{"formula": "NbVN2", "sg": "P3m1", "xc": "AM05", "density of states within about 0.2 eV of the Fermi level [states/eV per atom]": 0.380}